First-principles data

r2SCAN+rVV10 with HSE06 band edges gives a substitutional Sm impurity at the Sc site in Sc$_{2}$Te$_{3}$ [Fddd] (site 16g at 0.12 0.12 0.37, in the growth that favours it most) a defect formation energy with EF halfway between the VBM and CBM of 0.31 eV.

r²SCAN gives tetragonal Sc4GeS3 [I4/mmm, no. 139] a formation energy of -1.9 eV atom⁻¹.

HSE06 predicts that the (110) surface of LaAuSe2 [Pbcm] (ending in 2 Se over LaSe, from the bulk band edges) has a VBM depth below vacuum of 5.5 eV.

r2SCAN+rVV10 with HSE06 band edges predicts that F replacing Br (F(Br)) in monoclinic Ta3SBr7 [Cm, no. 8] (4b position, fractional coordinates 0.18, 0.25, 0.27) has an unpaired electron count at charge +1 of 1 and an unpaired electron count at charge 0 of 0.00.

r²SCAN predicts that a complex of Cu replacing Ga and B replacing Ga (Cu(Ga)–B(Ga)) in GaAs has an Eb (B(Ga)^0 + Cu(Ga)^0 → (B(Ga)–Cu(Ga))^0, energy cost of separating the pair) of 0.05 eV, an Eb (B(Ga)^0 + Cu(Ga)^1- → (B(Ga)–Cu(Ga))^1-, energy cost of separating the pair) of 0.09 eV and an Eb (B(Ga)^0 + Cu(Ga)^2- → (B(Ga)–Cu(Ga))^2-, energy cost of separating the pair) of 0.04 eV.

HSE06 gives a complex of a vacancy on the Hf sublattice and a Si-on-Hf antisite defect (V(Hf)–Si(Hf)) in zircon-type HfSiO4 (remark: the host may rearrange around Si_Hf–v_Hf(+1)) a (1+/0) donor level above the valence band of 0.89 eV and a (1+/0) donor level below the conduction band of 6.35 eV.

r²SCAN predicts that the (110) surface of cubic YCu7O12 [Im-3, no. 204] (top layer half a plane of O, then 2 O and O and, on the other side, top layer half a plane of O, then O) has an averaged surface energy E_surf of 1.25 J m⁻² and an average tensile surface stress (τ11 + τ22)/2 of 2.3 N/m.

HSE06 predicts that Te vacancy in SrTe3O8 [P42/m] has a (1−/2−) double acceptor level above the valence band of 1.55 eV, a (1−/2−) double acceptor level below the conduction band of 2.17 eV, a (2−/4−) transition level above the valence band of 1.66 eV and a (2−/4−) transition level below the conduction band of 2.06 eV.

r²SCAN gives the (100) surface of orthorhombic ZrCoP [Pnma, no. 62] (top layer P, then Co) a tensile surface stress τ averaged over in-plane directions of 1.0 N/m.

HSE06 predicts that the (010) surface of La(SO4)Cl [P21/c] (ending in La over O, from the bulk band edges) has a CBM depth below vacuum of 0.7 eV.

r²SCAN predicts that a dilute As dopant in TiN (remark: it replaces N; with a chemical potential of -2.92 eV for the replaced atom) has a heat of solution with respect to the pure elemental solute of 3.16 eV.

r2SCAN with HSE06 band edges gives N replacing O (N(O)) in lakargiite (CaZrO3) (8d (0.2, 0.56, 0.7), at the defect's most favourable chemical potentials) an E_f(q = +3, EF = E_VBM) of -3.15 eV, an E_f(q = +2, EF = E_VBM) of -1.59 eV, an E_f(q = 0, EF = E_VBM) of 2.26 eV and an E_f(q = -1, EF = E_VBM) of 4.46 eV.

HSE06 gives the (0001) surface of rhombohedral Ta2W2O11 [R-3m, no. 166] (top layer O, then W, from the bulk band edges) a CBM depth below vacuum of 5.8 eV.

r2SCAN+rVV10 predicts that a dilute La dopant in Bi-II (remark: it replaces Bi) has a heat of solution with respect to the pure elemental solute of -1.77 eV and a relaxation volume ΔV_rel of 7.7 Å³ per solute atom.

r2SCAN with HSE06 band edges predicts that Se replacing P (Se(P)) in triclinic RuP3 [P-1, no. 2] (2i site, fractional coordinates 0.18, 0.05, 0.94, growth regime where this defect forms most readily) (remark: further charges may be stable) has an E_f(q = +1, EF = E_VBM) of -0.36 eV and an E_f(q = 0, EF = E_VBM) of 1.55 eV.

r²SCAN predicts that a dilute B solute on Si's site in Fe3Si [Fm-3m] has a heat of solution ΔH_sol at the solubility limit of 1.93 eV, a relaxation volume ΔV_rel of -2.5 Å³ per solute atom and a magnetic moment of the solute atom of -0.1 μB.

r²SCAN predicts that the (001) surface of orthorhombic Sc7GeS5 [Cmcm, no. 63] (top layer half a plane of S, then Sc, S and Sc) has a work function φ of 3.5 eV.

r2SCAN with HSE06 band edges predicts that O vacancy in La2Pd2O5 [P42/m] (site 2e at 0 0 0.25) (remark: further charges may be stable) has an unpaired electron count at charge +2 of 0.00 and an unpaired electron count at charge +1 of 1.

r²SCAN gives the (001) surface of orthorhombic YCo2In [Pmma, no. 51] (top layer In, then Y) a magnetic moment within the atomic spheres of the uppermost Co atoms of 1.80 μB.

r²SCAN predicts that a neutral vacancy on the Cu sublattice (V(Cu)) in monoclinic Sr3CuIrO6 [C2/c, no. 15] (Cu-rich conditions) has a defect formation energy of 0.7 eV.

r²SCAN gives a small hole polaron in monoclinic Ca3Al2As4 [C2/c, no. 15] (remark: no self-trapped carrier was found) a polaron binding energy of 0.00 eV.

r²SCAN predicts that a complex of Hf replacing Zr and C replacing O (Hf(Zr)–C(O)) in m-ZrO2 has an Eb (C(O)^3+ + Hf(Zr)^0 → (C(O)–Hf(Zr))^3+, energy cost of separating the pair) of -0.01 eV, an Eb (C(O)^1+ + Hf(Zr)^0 → (C(O)–Hf(Zr))^1+, energy cost of separating the pair) of -0.05 eV and an Eb (C(O)^2- + Hf(Zr)^0 → (C(O)–Hf(Zr))^2-, energy cost of separating the pair) of -0.04 eV.

r2SCAN with HSE06 band edges gives N on O's site in titanite-type CaGe2O5 [C2/c] (site 8f at 0.19 0.44 0.93) an emission linewidth at 300 K for electron capture by the 0 charge state of 0.74 eV.

r²SCAN gives the (001) surface of tetragonal YRu2P2 [I4/mmm, no. 139] (top layer half a plane of Y, then P) a tensile surface stress τ averaged over in-plane directions of 1.3 N/m.

r²SCAN predicts that the (101) surface of SrAuSi3 [I4mm] (ending in Sr over Si) has a work function φ of 2.2 eV.

r2SCAN+U+rVV10 predicts that the (11-20) surface of hexagonal CsNiI3 [P63/mmc, no. 194] (top layer half a plane of CsNiI, then I) has an onset of empty surface states below the bulk CB edge of 0.73 eV and a tensile surface stress τ averaged over in-plane directions of 0.1 N/m.

r²SCAN gives tetragonal Hf4FeIr3 [I4/mmm, no. 139] a μ_0M_s of 0.16 T and a spin polarization at the Fermi level of 29 %.

r2SCAN+rVV10 gives the (0001) surface of trigonal WSeS [P-3m1, no. 164] (top layer S, then W, from the bulk band edges) a VBM depth below vacuum of 5.4 eV.

r²SCAN gives a small hole polaron in orthorhombic Cu2CdSiTe2S2 [Fmm2, no. 42] (remark: no self-trapped carrier was found) a polaron binding energy of 0.00 eV.

HSE06 gives a substitutionally disordered alloy of Sr2V0.75Ru0.25O4 [I4/mmm, no. 139] (remark: One of its two starts of the spins gave no result, and may have been far lower, so its energies are only upper limits) a theoretical band gap Eg of 1.9 eV.

HSE06 predicts that the (01-12) surface of K4CdCl6 [R-3c] (ending in Cl over 2 K, from the bulk band edges) has a CBM depth below vacuum of 2.3 eV.

DD-RSH-CAM gives C replacing O (C(O)) in orthorhombic MgSe2O5 [Pbcn, no. 60] (4c (0, 0.43, 0.25)) (remark: further charges may be stable) a (2+/1+) double donor level above the valence band of 1.78 eV, a (2+/1+) double donor level below the conduction band of 4.05 eV, a (1+/0) donor level above the valence band of 3.09 eV, a (1+/0) donor level below the conduction band of 2.74 eV, a (0/2−) transition level above the valence band of 3.64 eV and a (0/2−) transition level below the conduction band of 2.19 eV.